Computed values

r²SCAN+rVV10 run on tetragonal P4mm PbTiO3(001) ferroelectric capacitor with Pt(001) electrodes under short-circuit boundary conditions, 17 cation planes thick, ending in PbO, fcc Pt strained to fit the film, abrupt single-domain model, with La in place of all the outermost cations at its top interface, polarized toward the top interface, planes counted from the interface that the polarization points away from (remark: not checked against measurements) finished: out-of-plane polar off-centering of cations relative to anions in cation plane 7 = 0.26 Å, out-of-plane polar off-centering of cations relative to anions in cation plane 8 = 0.21 Å, out-of-plane polar off-centering of cations relative to anions in cation plane 9 = 0.26 Å, out-of-plane polar off-centering of cations relative to anions in cation plane 10 = 0.21 Å, out-of-plane polar off-centering of cations relative to anions in cation plane 11 = 0.26 Å, out-of-plane polar off-centering of cations relative to anions in cation plane 12 = 0.21 Å
r²SCAN+rVV10 run on shorted SrIrO3(001)/KNbO3(001)/SrIrO3(001) MFM stack (tetragonal P4mm ferroelectric, IrO2 electrode termination), 17 cation planes thick, ending in KO, cubic perovskite SrIrO3 strained to fit the film, abrupt single-domain model, planes counted from the interface that the polarization points away from (remark: not checked against measurements) finished: out-of-plane polar off-centering of cations relative to anions in cation plane 7 = 0.05 Å, out-of-plane polar off-centering of cations relative to anions in cation plane 8 = 0.08 Å, out-of-plane polar off-centering of cations relative to anions in cation plane 9 = 0.05 Å, out-of-plane polar off-centering of cations relative to anions in cation plane 10 = 0.08 Å, out-of-plane polar off-centering of cations relative to anions in cation plane 11 = 0.04 Å, out-of-plane polar off-centering of cations relative to anions in cation plane 12 = 0.09 Å
r²SCAN+rVV10 run on a shorted capacitor of wurtzite AlN (0001) between Ni(110) electrodes, 8 cation planes thick, fcc Ni strained to fit the film, abrupt single-domain model, planes counted from the interface that the polarization points away from (remark: not checked against measurements) finished: out-of-plane polar off-centering of cations relative to anions in cation plane 7 = 0.58 Å, out-of-plane polar off-centering of cations relative to anions in cation plane 8 = 0.62 Å
r²SCAN+rVV10 run on a shorted capacitor of wurtzite AlN (0001) between Ti-ended TiB2(0001) electrodes, 8 cation planes thick, AlB2-type TiB2 strained to fit the film, abrupt single-domain model, planes counted from the interface that the polarization points away from (remark: not checked against measurements) finished: out-of-plane polar off-centering of cations relative to anions in cation plane 7 = 0.62 Å, out-of-plane polar off-centering of cations relative to anions in cation plane 8 = 0.64 Å
r²SCAN+rVV10 run on a shorted capacitor of wurtzite ZnO (0001) between N-ended TaN(111) electrodes, 8 cation planes thick, rock-salt TaN strained to fit the film, abrupt single-domain model, planes counted from the interface that the polarization points away from (remark: not checked against measurements; an electrode reconstructed) finished: out-of-plane polar off-centering of cations relative to anions in cation plane 7 = 0.63 Å, out-of-plane polar off-centering of cations relative to anions in cation plane 8 = 0.65 Å
r²SCAN+rVV10 run on shorted SrNbO3(001)/PbTiO3(001)/SrNbO3(001) MFM stack (tetragonal P4mm ferroelectric, SrO electrode termination), 17 cation planes thick, ending in TiO2, cubic perovskite SrNbO3 strained to fit the film, abrupt single-domain model, planes counted from the interface that the polarization points away from (remark: not checked against measurements) finished: out-of-plane polar off-centering of cations relative to anions in cation plane 7 = 0.31 Å, out-of-plane polar off-centering of cations relative to anions in cation plane 8 = 0.40 Å, out-of-plane polar off-centering of cations relative to anions in cation plane 9 = 0.29 Å, out-of-plane polar off-centering of cations relative to anions in cation plane 10 = 0.36 Å, out-of-plane polar off-centering of cations relative to anions in cation plane 11 = 0.26 Å, out-of-plane polar off-centering of cations relative to anions in cation plane 12 = 0.30 Å
r²SCAN+rVV10 run on a shorted capacitor of wurtzite AlN (0001) between Ir(110) electrodes, 8 cation planes thick, fcc Ir strained to fit the film, abrupt single-domain model, planes counted from the interface that the polarization points away from (remark: not checked against measurements) finished: out-of-plane polar off-centering of cations relative to anions in cation plane 7 = 0.58 Å, out-of-plane polar off-centering of cations relative to anions in cation plane 8 = 0.63 Å
r²SCAN+rVV10 run on short-circuited Pt(111)/wurtzite Al0.67Sc0.33N(0001)/Pt(111) capacitor, 8 cation planes thick, ordered alloy with zigzag chains of the rarer cation, at -1% biaxial strain, fcc Pt strained to fit the film, abrupt single-domain model, planes counted from the interface that the polarization points away from (remark: not checked against measurements) finished: out-of-plane polar off-centering of cations relative to anions in cation plane 7 = 0.54 Å, out-of-plane polar off-centering of cations relative to anions in cation plane 8 = 0.60 Å
r²SCAN+rVV10 run on a shorted capacitor of tetragonal (P4mm) PbTiO3 (001) between VN(001) electrodes, 17 cation planes thick, ending in TiO2, rock-salt VN strained to fit the film, abrupt single-domain model, planes counted from the interface that the polarization points away from (remark: not checked against measurements; the electrode is strained by up to 5.3%) finished: out-of-plane polar off-centering of cations relative to anions in cation plane 7 = 0.30 Å, out-of-plane polar off-centering of cations relative to anions in cation plane 8 = 0.39 Å, out-of-plane polar off-centering of cations relative to anions in cation plane 9 = 0.29 Å, out-of-plane polar off-centering of cations relative to anions in cation plane 10 = 0.38 Å, out-of-plane polar off-centering of cations relative to anions in cation plane 11 = 0.29 Å, out-of-plane polar off-centering of cations relative to anions in cation plane 12 = 0.37 Å
r²SCAN+rVV10 run on wurtzite-phase AlN (0001) layer between two grounded O-terminated IrO2 (101) contacts, 8 cation planes thick, rutile IrO2 strained to fit the film, single domain, polarized from bottom to top, with one N moved from the film's outermost layer into the electrode at the top interface, one per 50 Å², neutral cell, planes counted from the interface that the polarization points away from (remark: not checked against measurements; an electrode reconstructed; the vacancy moved or changed its form; the defect is spread over several sites) finished: out-of-plane polar off-centering of cations relative to anions in cation plane 7 = 0.55 Å, out-of-plane polar off-centering of cations relative to anions in cation plane 8 = 0.74 Å
r²SCAN+rVV10 run on a shorted capacitor of wurtzite Al0.67Sc0.33N (0001) between W(110) electrodes, 8 cation planes thick, ordered alloy with zigzag chains of the rarer cation, bcc W strained to fit the film, abrupt single-domain model, planes counted from the interface that the polarization points away from (remark: not checked against measurements) finished: out-of-plane polar off-centering of cations relative to anions in cation plane 7 = 0.52 Å, out-of-plane polar off-centering of cations relative to anions in cation plane 8 = 0.55 Å
r²SCAN+rVV10 run on slab of hexagonal wurtzite ZnO(0001) in contact on both sides with the (0001) surface of short-circuited ruthenium electrodes, 8 cation planes thick, hcp Ru strained to fit the film, abrupt single-domain model, planes counted from the interface that the polarization points away from (remark: not checked against measurements) finished: out-of-plane polar off-centering of cations relative to anions in cation plane 7 = 0.65 Å, out-of-plane polar off-centering of cations relative to anions in cation plane 8 = 0.72 Å